Simulation summary

PBEsol run on tetragonal InBi [P4/nmm], biaxially strained by +3% in the (100) plane finished: average DOS within approximately ±0.2 eV of the Fermi level = 0.279 states/eV per atom, mean biaxial stress (tension positive) = 1.425 GPa
r2SCAN run on orthorhombic Ca4AgSnN2 [Amm2], +2.4% axial strain in the [001] direction finished: average DOS within approximately ±0.2 eV of the Fermi level = 0.259 states/eV per atom, energy difference ΔE with respect to the unstrained lattice = 2.369 meV atom⁻¹, tension-positive uniaxial stress = 1.455 GPa
r2SCAN-L run on Ta2RuPt [Cmmm], +1.6% uniaxial strain along [001] finished: average DOS within approximately ±0.2 eV of the Fermi level = 0.544 states/eV per atom
SOGGA run on monoclinic AgCo4Ni3 [C2/m] finished: average DOS within approximately ±0.2 eV of the Fermi level = 1.214 states/eV per atom, DOS spin polarization near E_F = -74.39 %, largest local magnetic moment (spin contribution) = 1.720 μB
TM run on AuCu3 [P4/nmm] finished: average DOS within approximately ±0.2 eV of the Fermi level = 0.313 states/eV per atom
r2SCAN run on monoclinic CuAg [P2_1/m] finished: average DOS within approximately ±0.2 eV of the Fermi level = 0.286 states/eV per atom, mean Fermi velocity ⟨v_F⟩ = 10.56 10⁵ m/s, Hill shear modulus = 24.15 GPa, Young's modulus (Voigt–Reuss–Hill average) = 68.08 GPa, Poisson's ratio (Hill) = 0.409, polycrystalline longitudinal sound velocity = 3.993 km s⁻¹
WC run on tetragonal Y5LiIn4 [P4/mmm], under an applied pressure of 4 GPa finished: average DOS within approximately ±0.2 eV of the Fermi level = 0.681 states/eV per atom
LDA run on D022 TiAl3 finished: average DOS within approximately ±0.2 eV of the Fermi level = 0.432 states/eV per atom, mean Fermi velocity ⟨v_F⟩ = 4.653 10⁵ m/s, Hill shear modulus = 97.69 GPa, Young's modulus (Voigt–Reuss–Hill average) = 228.8 GPa, C11 = 213.6 GPa, C12 = 91.64 GPa; vs measured: shear modulus 93 GPa (tI8, polycrystal, average of single-crystal constants), Young's modulus 215 GPa, C11 217.7 GPa (tetragonal, single crystal), C12 57.7 GPa (tetragonal, single crystal)
SCAN run on orthorhombic PbHgSe2 [Amm2], under an applied pressure of 1 GPa finished: average DOS within approximately ±0.2 eV of the Fermi level = 0.301 states/eV per atom, mean Fermi velocity ⟨v_F⟩ = 4.273 10⁵ m/s
HSE06 run on RuGa2Al6 [P-62m] finished: average DOS within approximately ±0.2 eV of the Fermi level = 0.215 states/eV per atom
r2SCAN+rVV10 run on Cu2Au6In [Immm] finished: average DOS within approximately ±0.2 eV of the Fermi level = 0.286 states/eV per atom
OFR2 run on cubic ScPtCuSn [F-43m], in the ScPtCuGa lattice finished: average DOS within approximately ±0.2 eV of the Fermi level = 0.317 states/eV per atom, mean Fermi velocity ⟨v_F⟩ = 5.175 10⁵ m/s
AM05 run on tetragonal Hf2FeCu [P4/mmm] finished: average DOS within approximately ±0.2 eV of the Fermi level = 0.798 states/eV per atom, mean Fermi velocity ⟨v_F⟩ = 2.938 10⁵ m/s
v2-sregTM run on tetragonal ZrPd2In [P4/mmm] finished: average DOS within approximately ±0.2 eV of the Fermi level = 0.597 states/eV per atom, mean Fermi velocity ⟨v_F⟩ = 3.719 10⁵ m/s
LDA run on monoclinic ZrTiSe4 [P2/m] finished: average DOS within approximately ±0.2 eV of the Fermi level = 0.219 states/eV per atom
MS-PBEl run on Mg2CdY3Cu3 [Amm2], -2.25% biaxial strain in the (001) plane, other dimensions held finished: average DOS within approximately ±0.2 eV of the Fermi level = 0.750 states/eV per atom
PBEsol run on PbCrF6 [R-3] finished: average DOS within approximately ±0.2 eV of the Fermi level = 0.860 states/eV per atom, DOS spin polarization near E_F = 100 %
r2SCAN run on tetragonal TiCu4 [I4/m], biaxially strained by +4.5% in the (001) plane finished: average DOS within approximately ±0.2 eV of the Fermi level = 0.408 states/eV per atom, energy difference ΔE with respect to the unstrained lattice = 9.215 meV atom⁻¹, mean biaxial stress (tension positive) = 2.363 GPa
PBEsol run on Zr4RuN4 [I4/m] finished: average DOS within approximately ±0.2 eV of the Fermi level = 0.452 states/eV per atom
LDA run on tetragonal Ru2CoNiAl4 [P4mm] finished: average DOS within approximately ±0.2 eV of the Fermi level = 0.581 states/eV per atom
MS-PBEl run on CdSnBi2 [Fm-3m], at 6 GPa finished: average DOS within approximately ±0.2 eV of the Fermi level = 0.543 states/eV per atom, mean Fermi velocity ⟨v_F⟩ = 9.396 10⁵ m/s
TASK run on tetragonal Rh4InAl3 [P4/mmm], -3% biaxial strain parallel to (001), zero out-of-plane strain finished: average DOS within approximately ±0.2 eV of the Fermi level = 0.253 states/eV per atom
v2-sregTM run on tetragonal YPd5Se [P4/mmm], +1.5% axial strain in the [001] direction finished: average DOS within approximately ±0.2 eV of the Fermi level = 0.485 states/eV per atom
r2SCAN run on monoclinic Pd3Si4 [C2/m], biaxially strained by +3% in the (100) plane (remark: doubtful: the average over energy may be far from the value at the Fermi level itself, and can even change the other way) finished: average DOS within approximately ±0.2 eV of the Fermi level = 0.345 states/eV per atom
OFR2 run on V2Pt3 [Immm] finished: average DOS within approximately ±0.2 eV of the Fermi level = 0.829 states/eV per atom
PBEsol run on tetragonal TiAu2 [I4/mmm], +1.5% biaxial strain parallel to (110), zero out-of-plane strain finished: average DOS within approximately ±0.2 eV of the Fermi level = 0.621 states/eV per atom, mean Fermi velocity ⟨v_F⟩ = 2.172 10⁵ m/s, DOS spin polarization near E_F = 36.51 %, largest local magnetic moment (spin contribution) = 0.237 μB, mean biaxial stress (tension positive) = 5.953 GPa
vdW-DF-C09 run on ZrVSe4 [P2/m] finished: average DOS within approximately ±0.2 eV of the Fermi level = 0.603 states/eV per atom, DOS spin polarization near E_F = 81.81 %, largest local magnetic moment (spin contribution) = 1.251 μB
SCAN+rVV10 run on trigonal Mo2TiSe6 [P-31m] finished: average DOS within approximately ±0.2 eV of the Fermi level = 0.412 states/eV per atom
PBEsol run on tetragonal V2MnRu3 [P4/mmm] (remark: not the ground state) finished: average DOS within approximately ±0.2 eV of the Fermi level = 0.792 states/eV per atom, DOS spin polarization near E_F = 21.38 %, largest local magnetic moment (spin contribution) = 3.362 μB, magnetocrystalline anisotropy K per atom (K > 0 for an easy axis) = -0.063 meV atom⁻¹, E_MCA/V (easy axis positive) = -0.764 MJ/m³, local orbital moment on the most magnetic species = 0.018 μB
r2SCAN run on tetragonal Rh3Ir5 [I-4m2] finished: average DOS within approximately ±0.2 eV of the Fermi level = 0.992 states/eV per atom
r2SCAN run on VWZr2C4 [R-3m] finished: average DOS within approximately ±0.2 eV of the Fermi level = 0.373 states/eV per atom
r2SCAN+rVV10 run on hexagonal RhGa2Al6 [P-62m] finished: average DOS within approximately ±0.2 eV of the Fermi level = 0.245 states/eV per atom